Computed values

Calculations on inverse trirutile Cr2O6W with r2SCAN+U yield a density of 6.81 g/cm³ and an energy above competing phases of -19 meV/atom. Experimentally, it has a density of 6680 kg/m³.
Calculations on Ac3Zn8 (space group Immm) with DFT (r2SCAN) (remark: the magnetic order is undecided) yield a largest atomic moment of 0.12 μB, a magnetisation of 0.06 T and a size of the spin polarisation at Fermi level of 13 %.
Calculations on AuInTe2 (space group C2/c) with r2SCAN+rVV10 yield a bulk modulus of 23 GPa.
With phonons at Γ and the response to a field (r2SCAN+rVV10), we obtain for CdAlSbSe (space group R3m) a static permittivity, as AMSET was given it of 10.8 and a polar phonon's effective energy of 25 meV.
Calculations on BaCu2O2 (space group I41/amd) with DFT (r2SCAN) yield a density of 5.97 g/cm³, an energy above competing phases of -4 meV/atom and a cohesive energy of 4.58 eV/atom.
With G0W0 with spin-orbit coupling, we obtain for Rb2TiTeO6 (space group Fm-3m) a calculated band gap of 3.01 eV.
Calculations on Co4Fe3Ge (space group P4/mmm) with DFT (r2SCAN) yield a formation energy of -0.21 eV/atom.
Calculations on 2H-CuO2Y with r2SCAN+U+rVV10 yield a density of 5.03 g/cm³ and an energy above competing phases of 25 meV/atom.
Calculations on barium sulfate (BaSO4) (space group Pnma) with hybrid DFT (HSE06) yield a calculated band gap of 8.25 eV.
With DFT (r2SCAN), we obtain for yttrium scandate (YScO3) (space group P63cm) a formation energy of -3.84 eV/atom.
With hybrid DFT (HSE06), we obtain for BaTe3Zr (space group Pnma) a calculated least direct gap of 0.29 eV and a calculated band gap with spin-orbit coupling of 0.16 eV.
With r2SCAN, with independent particles, we obtain for CoSb3Zr5 (space group P63/mcm) a film's extinction coefficient k at 193 nm of 2.52, a film's refractive index n at 193 nm of 1.76 and a thickness for an optical density of 3 at 193 nm of 42 nm.
Calculations on Fe5Ga2Si (space group P4/mmm) with DFT (r2SCAN) yield a volume of 12.1 Å³/atom.
Calculations on ordered Cd0.25Zn0.75S (space group P-43m) with Boltzmann equation in r2SCAN yield a share of the lattice thermal conductivity that is tunnelling between modes at 300 K by the Boltzmann equation in r2SCAN of 1.22 %, a ratio of the best direction's lattice thermal conductivity to the worst's at 300 K by the Boltzmann equation in r2SCAN of 1.00, a lattice thermal conductivity in r2SCAN at 300 K in the worst direction of 15.0 W/(m K), a mean width of the phonons, as a share of their frequency, at 300 K by the Boltzmann equation in r2SCAN of 1.48 % and a mean lattice thermal conductivity at 300 K by the Boltzmann equation in r2SCAN of 14.97 W/(m K).
With hybrid DFT (HSE06), we obtain for K2NiF4-type AlCaNdO4 (space group I4mm) (remark: 4f levels left out) a calculated band gap of 4.61 eV.
Calculations on LiP5 (space group Pna21) with HSE06+D3 yield a calculated band gap of 1.71 eV.
With DFT (r2SCAN), we obtain for delafossite palladium cobaltate a plasmonic quality −ε1/ε2 at 633 nm of 0.00, a reflectance at 633 nm of 38 %, a contrast of the reflectance between polarisations at 633 nm of 7 points, a mean ε2 of the transitions between bands from 800 to 2500 nm of 6.1, a mean absorption of a small sphere in water from 700 to 1350 nm of 7.8 μm² per μm³ and a mean absorption of a small sphere in water from 400 to 700 nm of 16.2 μm² per μm³.
Calculations on Ba2Cl2HgO2 (space group C2/m) with HSEsol yield a calculated least direct gap of 5.60 eV, a density of 5.72 g/cm³ and an energy above competing phases of -50 meV/atom.
With hybrid DFT (HSE06), we obtain for BiNaO2 (space group C2/c) a formation energy of -1.31 eV/atom.
Calculations on YAP (yttrium orthoaluminate) with MPB, on r2SCAN with the gap of HSE06 yield a shortest wavelength at which a waveguide's dispersion is anomalous of 507 nm.
Calculations on Ba3IrO7 (space group P4/mbm) with time-dependent r2SCAN yield a main peak of electron energy loss by TDDFT of 27.7 eV.
With r2SCAN+U, we obtain for Fe4O5 (space group Cmcm) a lowest optical vibration at Γ of 47 cm⁻¹.
Calculations on GaS4Sb (space group P2/m) with vdW-DF3-opt2 yield a density of 4.20 g/cm³ and an energy above competing phases of 123 meV/atom.
With DFT (r2SCAN), we obtain for O4S3Y4 (space group Amm2) an electronic permittivity by r2SCAN of 5.47.